Simulation summary

| Compound | Space group | System | Functional | Remark | Result |
|---|---|---|---|---|---|
| monoclinic Ga2O3 | - | complex formed by carbon at the oxygen position and magnesium at the gallium position, charge 0, spin 1/2, on the O site with 3 Ga at a mean 1.91 Å and the Ga site with 6 O at a mean 2.00 Å, about C1 symmetry, nucleus: O with 3 Ga at 1.82 to 2.00 Å, 2.74 Å from the atom with the most spin | DD-PBE0 on HSE06 geometries | - | isotropic part of the ¹⁷O hyperfine tensor -21.9 MHz; electron–nuclear dipolar coupling constant T for ¹⁷O (A∥ = A_iso + 2T) -4.48 MHz; ¹⁷O quadrupolar coupling constant C_Q 4.66 MHz; spin density integrated over the atom's Voronoi cell 0.028 electrons |
| monoclinic HfO2 | P21/c, monoclinic | complex formed by barium at the hafnium position and nitrogen at the oxygen position, charge +2, spin 1/2, on the O site with 3 Hf at a mean 2.08 Å, about C1 symmetry, nucleus: O with 1 N at 1.36 Å, 2 Hf at 2.15 to 2.27 Å and 1 Ba at 2.54 Å, 1.36 Å from the atom with the most spin | PBEsol on HSE06 geometries | - | isotropic part of the ¹⁷O hyperfine tensor -5.56 MHz; electron–nuclear dipolar coupling constant T for ¹⁷O (A∥ = A_iso + 2T) -25.3 MHz; ¹⁷O quadrupolar coupling constant C_Q -10.4 MHz; spin density integrated over the atom's Voronoi cell 0.148 electrons |
| θ-Al2O3 | C2/m | vacancy of O next to a vacancy of O, charge -1, spin 1/2, on the O site with 3 Al at a mean 1.83 Å and the O site with 3 Al at a mean 1.79 Å, about C1 symmetry, nucleus: O with 3 Al at 1.79 to 1.87 Å, 4.2 Å from the atom with the most spin | r2SCAN on HSE06 geometries | in a test radical the isotropic part was over 25% off the all-electron value | isotropic part of the ¹⁷O hyperfine tensor -39.4 MHz; electron–nuclear dipolar coupling constant T for ¹⁷O (A∥ = A_iso + 2T) -2.98 MHz |
| cubic Y2O3 | Ia-3, cubic | complex formed by calcium at the yttrium position and calcium at the yttrium position, charge -1, spin 1/2, on the Y site with 6 O at a mean 2.28 Å and the Y site with 6 O at a mean 2.28 Å, about C1 symmetry, nucleus: O with 3 Y at 2.25 to 2.28 Å and 1 Ca at 2.31 Å, 2.93 Å from the atom with the most spin | hybrid DFT (HSE06) | this charge is never the stable one | isotropic part of the ¹⁷O hyperfine tensor -7.18 MHz; electron–nuclear dipolar coupling constant T for ¹⁷O (A∥ = A_iso + 2T) -8.51 MHz; ¹⁷O quadrupolar coupling constant C_Q -0.74 MHz; EFG asymmetry parameter η 0.82; spin density integrated over the atom's Voronoi cell 0.048 electrons; PAW-sphere s spin population of the atom 0.001 electrons |
| MgO | - | complex formed by lithium at the magnesium position and sodium at the magnesium position, charge -1, spin 1/2, about Cs symmetry, nucleus: O with 5 Mg at 2.07 to 2.10 Å and 1 Li at 2.14 Å, 3.07 Å from the atom with the most spin, mean of 2 alike | r2SCAN on HSE06 geometries | HSE06, which gave the structure, may spread the hole too far; in a test radical the isotropic part was over 25% off the all-electron value | isotropic part of the ¹⁷O hyperfine tensor -2.91 MHz; electron–nuclear dipolar coupling constant T for ¹⁷O (A∥ = A_iso + 2T) -4.93 MHz |
| monoclinic ZrO2 | - | gold at the zirconium position, charge +2, spin 1/2, about C1 symmetry, nucleus: O with 1 Au at 2.07 Å and 3 Zr at 2.25 to 2.61 Å, 2.56 Å from the atom with the most spin | PBEsol on HSE06 geometries | - | isotropic part of the ¹⁷O hyperfine tensor -7.82 MHz; electron–nuclear dipolar coupling constant T for ¹⁷O (A∥ = A_iso + 2T) -11.6 MHz; ¹⁷O quadrupolar coupling constant C_Q -7.56 MHz; spin density integrated over the atom's Voronoi cell 0.075 electrons |
| ZnO | - | vanadium at the zinc position, charge +1, spin 1, about C3v symmetry, nucleus: O with 4 Zn at 1.96 to 1.98 Å, 3.8 Å from the atom with the most spin, mean of 6 alike | hybrid DFT (HSE06) | - | isotropic part of the ¹⁷O hyperfine tensor -0.20 MHz; electron–nuclear dipolar coupling constant T for ¹⁷O (A∥ = A_iso + 2T) -0.18 MHz; ¹⁷O quadrupolar coupling constant C_Q -0.13 MHz; EFG asymmetry parameter η 0.70; spin density integrated over the atom's Voronoi cell 0.000 electrons |
| alpha-quartz SiO2 | - | iridium interstitial defect, charge +2, spin 1/2, about C1 symmetry, nucleus: O with 2 Si at 1.63 to 1.66 Å and 1 Ir at 2.47 Å, 2.47 Å from the atom with the most spin | DD-PBE0 on HSE06 geometries | - | isotropic part of the ¹⁷O hyperfine tensor -66.8 MHz; electron–nuclear dipolar coupling constant T for ¹⁷O (A∥ = A_iso + 2T) -9.52 MHz; spin density integrated over the atom's Voronoi cell 0.064 electrons |
| HfSiO4 | I41/amd | F on O's site next to Y on Hf's site, charge +1, spin 1/2, about Cs symmetry, nucleus: O with 1 Si at 1.69 Å, 1 Hf at 2.27 Å and 1 Y at 2.45 Å, with the most spin | DD-PBE0 on HSE06 geometries | - | isotropic part of the ¹⁷O hyperfine tensor -47.4 MHz; electron–nuclear dipolar coupling constant T for ¹⁷O (A∥ = A_iso + 2T) -114 MHz; ¹⁷O quadrupolar coupling constant C_Q -12.5 MHz; spin density integrated over the atom's Voronoi cell 0.745 electrons |
| tetragonal SrTiO3 | I4/mcm, tetragonal | gold at the titanium position, charge -2, spin 1/2, about C1 symmetry, nucleus: O with 1 Ti at 1.75 Å, 1 Au at 2.31 Å and 3 Sr at 2.45 to 3.08 Å, 2.31 Å from the atom with the most spin | hybrid DFT (HSE06) | this charge is never the stable one; some of the distortion may be the host's own | isotropic part of the ¹⁷O hyperfine tensor 7.71 MHz; electron–nuclear dipolar coupling constant T for ¹⁷O (A∥ = A_iso + 2T) -0.32 MHz; ¹⁷O quadrupolar coupling constant C_Q -1.49 MHz; EFG asymmetry parameter η 0.60; spin density integrated over the atom's Voronoi cell -0.005 electrons; PAW-sphere s spin population of the atom -0.001 electrons |
| ordered Hf0.5Zr0.5O2 | Pc, monoclinic | complex formed by yttrium at the hafnium position and yttrium at the zirconium position, polar orthorhombic phase, Hf and Zr in alternate (001) planes, charge -1, spin 1/2, about C1 symmetry, nucleus: O with 2 Hf at 2.05 to 2.28 Å and 1 Zr at 2.18 Å, 2.36 Å from the atom with the most spin | DD-PBE0 on HSE06 geometries | this charge is never the stable one | isotropic part of the ¹⁷O hyperfine tensor -35.2 MHz; electron–nuclear dipolar coupling constant T for ¹⁷O (A∥ = A_iso + 2T) -44.4 MHz; ¹⁷O quadrupolar coupling constant C_Q -4.35 MHz; spin density integrated over the atom's Voronoi cell 0.271 electrons |
| hexagonal La2O3 | P-3m1, trigonal | complex formed by nitrogen at the oxygen position and strontium at the lanthanum position, charge +3, spin 1/2, on the O site with 4 La at a mean 2.39 Å, about C1 symmetry, nucleus: O with 6 La at 2.60 to 2.80 Å, 3.23 Å from the atom with the most spin | PBEsol on HSE06 geometries | - | isotropic part of the ¹⁷O hyperfine tensor -1.12 MHz; electron–nuclear dipolar coupling constant T for ¹⁷O (A∥ = A_iso + 2T) -1.87 MHz; spin density integrated over the atom's Voronoi cell 0.013 electrons |
| hexagonal GeO2 | - | yttrium at the germanium position, charge +1, spin 1, about C1 symmetry, nucleus: O with 1 Ge at 1.78 Å, with the most spin | r2SCAN on HSE06 geometries | a lower, rearranged state exists; the ground state is unsure; in a test radical the isotropic part was over 25% off the all-electron value | isotropic part of the ¹⁷O hyperfine tensor -49.9 MHz; electron–nuclear dipolar coupling constant T for ¹⁷O (A∥ = A_iso + 2T) -65.4 MHz |
| Si2N2O | Cmc21 | Al on Si's site next to O on N's site, charge -1, spin 1/2, about C1 symmetry, nucleus: O with 2 Si at 1.62 to 1.63 Å, 3.54 Å from the atom with the most spin | r2SCAN on HSE06 geometries | this charge is never the stable one; in a test radical the isotropic part was over 25% off the all-electron value | isotropic part of the ¹⁷O hyperfine tensor -9.23 MHz; electron–nuclear dipolar coupling constant T for ¹⁷O (A∥ = A_iso + 2T) -1.58 MHz |
| anatase (TiO2) | - | complex formed by yttrium at the titanium position and a hydrogen interstitial defect, charge +1, spin 1/2, about Cs symmetry, nucleus: O with 3 Ti at 1.92 to 1.99 Å, 2.69 Å from the atom with the most spin, mean of 2 alike | DD-PBE0 on HSE06 geometries | a lower, rearranged state exists | isotropic part of the ¹⁷O hyperfine tensor -8.97 MHz; electron–nuclear dipolar coupling constant T for ¹⁷O (A∥ = A_iso + 2T) -7.25 MHz; spin density integrated over the atom's Voronoi cell 0.042 electrons |